Computed values

Within PBE0-D3(BJ)//ωB97X-D3(BJ), the LuBr⁻ + Br dissociation channel of electron attachment to an isolated LuBr2 molecule (remark: not checked against measurements) is found to have a thermochemical threshold energy at 0 K of 3.44 eV.
the Ni adatom on NiSi(011) (MnP-type, Si-terminated) (ideal bulk truncation, energetically most favorable termination) was studied in r2SCAN (remark: not checked against measurements; uses lower magnetic states in which it wasn't relaxed), where its Vineyard attempt frequency (along [100]) equals 7.1 THz and its magnitude of the saddle's imaginary frequency (along [100]) equals 3.1 THz.
Within PBEsol on rescaled r²SCAN geometries, B at a vacancy trap on the W sublattice of tungsten disilicide (WSi2) (I4/mmm) (B with 4 Si and 3 W neighbors) (remark: not checked against measurements) is found to have a binding energy of interstitial B to the vacancy (positive if they attract, without zero-point energy) of 0.80 eV and a binding energy of interstitial B to the vacancy (positive if they attract, with zero-point energy from r2SCAN) of 0.79 eV.
Within transition-state theory on rev-vdW-DF2//r²SCAN+rVV10, the reaction [C4H9S]* + Hf(NO3)4 → NO3* + [C4H9S]Hf(NO3)3 at a full inhibitor layer of butanethiol (bound by BuSH → C4H9S* + ½ H2; 6.1 per nm²) on Cu (111), bare (1.48 nm² supercell, gas pressure 10 Pa) (remark: not checked against measurements; a surface atom is drawn up, over an unknown barrier; an inhibitor lifts off the surface, over an unknown barrier; from a constrained structure, not a true saddle; includes a rearrangement of the surface; the top may be a constrained point on the way into the layer; with estimated vibrations) is found to have a log10 of the rate constant of the reaction from the adsorbed state in s⁻¹ (250 °C) of -14.6.
Within PBEsol, YMgCu4 (F-43m) (remark: not checked against measurements) is found to have a squared Drude plasma energy of 21.2 eV².
Cobalt substituting for carbon in 4H-silicon carbide (P6_3mc) (4H structure, cobalt shifted off the quasicubic carbon site to an interstitial-like position next to the vacancy, charge state -1) was studied in HSE06 (remark: from a small supercell, whose images affect the defect strongly), where its distance from Co to Si (the 2nd to 3rd nearest Si among the neighbors of Co and of its starting site) equals 2.09 Å, its stretching force constant between Co and Si (the 2nd to 3rd nearest Si among the neighbors of Co and of its starting site) equals 12.8 eV/Å², its distance from Co to Si (the 4th to 5th nearest Si among the neighbors of Co and of its starting site) equals 2.41 Å, its stretching force constant between Co and Si (the 4th to 5th nearest Si among the neighbors of Co and of its starting site) equals 2.5 eV/Å², its distance from Co to Si (the 6th nearest Si among the neighbors of Co and of its starting site) equals 2.43 Å and its stretching force constant between Co and Si (the 6th nearest Si among the neighbors of Co and of its starting site) equals 1.9 eV/Å².
Within transition-state theory on rev-vdW-DF2//r²SCAN+rVV10, the reaction APTES → Si(OEt)2(C3H8N)* + OEt* (APTES = (3-aminopropyl)triethoxysilane) on bare Ru(0001) (1.01 nm² cell, gas at 10 Pa) (remark: this method missed its lab check on sticking probabilities; crowded by its periodic images) is found to have a log10 of the rate constant of the reaction from the adsorbed state in s⁻¹ (250 °C) of 10.5.
Within HSE06, hafnium substituting for aluminum in alpha-alumina (remark: a charge may not be stable; a further charge may be stable; this method missed its lab check) is found to have a lowest stable charge of -3 e.